First-principles data

formula & symmetry & case & method & remark & result \\
\hline
3C-SiC & #216 & Ge$_\text{C}$, defect conc. 1E20/cm3, q = +2, 2 unpaired e⁻, excl. free-carrier scattering & r2SCAN + T-matrix and Boltzmann transport & this method missed its lab check on dopants that give free carriers; the defect's scattering is probably a little low; leaves out scattering by the defect's spin or reorientation; rough, as its electronic state depends on the k-points & mean defect-induced phonon scattering rate at 2 THz 0.76 ns⁻¹; mean defect-induced phonon scattering rate at 3 THz 6.6 ns⁻¹; mean defect-induced phonon scattering rate at 4 THz 93 ns⁻¹; mean defect-induced phonon scattering rate at 6 THz 170 ns⁻¹; mean defect-induced phonon scattering rate at 8 THz 180 ns⁻¹; mean defect-induced phonon scattering rate at 12 THz 130 ns⁻¹ \\
cubic diamond (C) & - & S$_\text{C}$, 1 × 10²⁰ neutral defects per cubic centimeter & r2SCAN + T-matrix and Boltzmann transport & this method missed its lab check & mean defect-induced phonon scattering rate at 4 THz 2.2 ns⁻¹; mean defect-induced phonon scattering rate at 6 THz 22 ns⁻¹; mean defect-induced phonon scattering rate at 8 THz 300 ns⁻¹; mean defect-induced phonon scattering rate at 12 THz 350 ns⁻¹; mean defect-induced phonon scattering rate at 16 THz 240 ns⁻¹; mean defect-induced phonon scattering rate at 24 THz 130 ns⁻¹ \\